DFT results

Cu4Co5O9 in P1 was studied in r2SCAN+U (remark: the magnetic order is undecided), where its largest atomic moment equals 0.85 μB.
rutile-type manganese(II) fluoride was studied in DFT-PBE, where its largest atomic moment equals 4.17 μB, its magnetisation equals 0.00 T and its lead of parallel spins over the best other order equals -51 meV per magnetic atom. As measured, MnF2 (P42/mnm) has an ordered moment of 5 μB (rutile, for Mn).
MnVF6 in P42nm was studied in r2SCAN+U, where its largest atomic moment equals 4.22 μB, its magnetisation equals 0.00 T and its lead of parallel spins over the best other order equals -2 meV per magnetic atom.
Within DFT-r2SCAN, WMnP2 in P63/mmc is found to have a largest atomic moment of 2.71 μB, a magnetisation of 0.00 T, a size of the spin polarisation at Fermi level of 0.0 % and a lead of parallel spins over the best other order of -31 meV per magnetic atom.
Within DFT-r2SCAN, Ra2Fe2OSe2F2 in I4/mmm is found to have a largest atomic moment of 3.30 μB, a magnetisation of 0.00 T and a lead of parallel spins over the best other order of -35 meV per magnetic atom.
Within r2SCAN+U, FeB3O6 in P63/m is found to have a largest atomic moment of 4.05 μB, a magnetisation of 0.00 T and a lead of parallel spins over the best other order of -0.5 meV per magnetic atom.
Within DFT-r2SCAN, ThMnCuGe2 in P42/mmc is found to have a largest atomic moment of 3.48 μB, a magnetisation of 0.43 T, a size of the spin polarisation at Fermi level of 32 % and a lead of parallel spins over the best other order of 58 meV per magnetic atom.
SmGa in Cmcm was studied in DFT-r2SCAN (remark: 4f moments left out), where its largest atomic moment equals 0.10 μB, its magnetisation equals 0.07 T, its size of the spin polarisation at Fermi level equals 37 % and its lead of parallel spins over the best other order equals 8 meV per magnetic atom.
Within r2SCAN+U, Na2NiPdF6 in Pc is found to have a largest atomic moment of 1.73 μB, a magnetisation of 0.00 T and a lead of parallel spins over the best other order of -83.4 meV per magnetic atom.
Within DFT-r2SCAN, Nb2CrB6 in P6/mmm is found to have a largest atomic moment of 2.36 μB, a magnetisation of 0.35 T, a size of the spin polarisation at Fermi level of 1 % and a lead of parallel spins over the best other order of 10 meV per magnetic atom.
Within r2SCAN+U, ZnNi4GeO8 in F-43m is found to have a largest atomic moment of 1.48 μB, a magnetisation of 0.50 T, a size of the spin polarisation at Fermi level of 100 % and a lead of parallel spins over the best other order of 7 meV per magnetic atom.
PuV2O7 in Cmc21 was studied in DFT-r2SCAN (remark: the magnetic order is undecided), where its largest atomic moment equals 3.56 μB, its magnetisation equals 0.39 T and its lead of parallel spins over the best other order equals 0.0 meV per magnetic atom.